* CuCo2S4 (Fd-3m): r²SCAN incompressibility 124 GPa